{"compound": "orthorhombic GeHfSi₂TiV", "space_group": "Pmmn", "method": "DFT (PBEsol)", "mean distance from Hf to its 12 nearest neighbours [Å]": 2.827}